Computed values

Calculations on neutral Pt_Ni (site 2 of 2) in PtNi₂Ga (I4̄m2) (32-atom host supercell, chemical potentials taken from the elemental phases) with MS-PBEl (remark: doubtful: it includes the strain energy of another functional's geometry) yield a formation energy of 0.21 eV.

Calculations on Hg_In (site 3 of 5) in In₅N₃P₂ (Cm) (site fraction 1/15) with DFT-PBEsol yield a substitution energy of 0.72 eV.

Calculations on Sn_Sb in PdPtSb₂ (P3̄m1) (site fraction 1/18) with DFT-HSE06 yield a density of states within about 0.4 eV of the Fermi level of 0.384 states/eV per atom.

Calculations on Te substituting for Br in H6AlO4Br (C2/c) (1 in 4) with BEEF-vdW yield a net spin moment of the cell of 1 μB and a largest spin moment on one atom of 0.447 μB.

With DFT-PBEsol, we obtain for neutral V_La in LaRhSi₃ (I4mm) (supercell size: 25 atoms) a density of states within about 0.4 eV of the Fermi level of 0.349 states/eV per atom.

With HSEsol+SOC, we obtain for GeSi₃(110) (I4̄2d) (7.8 Å slab, dangling bonds saturated with H) an electron affinity of 3.25 eV.

Calculations on Hf₃TiRu₂ (Amm2) with DFT-r2SCAN yield a density of 12.34 g/cm³, a mean distance to the nearest neighbour of 2.749 Å, a lattice constant a of 4.534 Å, a lattice constant b of 4.533 Å, a lattice constant c of 10.28 Å and a mean distance from Hf to its 14 nearest neighbours of 3.048 Å.

Calculations on a neutral Al vacancy in In3Al2Sb5 (Cm) (30-atom cell, from the pure elements) with DFT-HSE06 (remark: doubtful: it includes the strain energy of another functional's geometry) yield a formation energy of 3.19 eV.

Calculations on LiAgAl₂Se₄ (I4̄) with vdW-DF-cx yield a bulk modulus of 47 GPa.

Calculations on the (010) surface of Au2GeBi2 (P-1) (12.0 Å film) with DFT-HSE06 yield a calculated band gap of 0.00 eV.

Calculations on Ti₂NbSi₆(001) (C222) (film thickness 13.1 Å) with BEEF-vdW yield a work function of 4.06 eV.

With MACE-MPA-0 (machine-learned potential), we obtain for Sn substituting for Bi in Ca4BiTe2I (I4/mmm) (1 in 4) a substitution energy of 1.00 eV.

With DFT-PBEsol, we obtain for neutral Hᵢ in HfTiSi₄ (Pmma) (supercell size: 48 atoms) a density of states within about 0.4 eV of the Fermi level of 0.295 states/eV per atom.

Calculations on Au_Ru in marcasite-type ruthenium dinitride (site fraction 1/8) with r²SCAN+rVV10 yield a density of states within about 0.4 eV of the Fermi level of 0.319 states/eV per atom.

Calculations on 1T-PtS2 (P-3m1) with r²SCAN+rVV10 (remark: doubtful: the k-mesh, or the interpolation on it, may be too coarse) yield a lattice constant c of 5.206 Å. As measured, it has a = 3.543, c = 5.039 Å (Cd(OH)2 type, 293 K, X-ray powder diffraction).

With DFT (LDA), we obtain for neutral V_Ag in Sc₄Ir₃Ag (P4/mmm) (supercell size: 32 atoms) (remark: doubtful) a density of states within about 0.4 eV of the Fermi level of 0.536 states/eV per atom.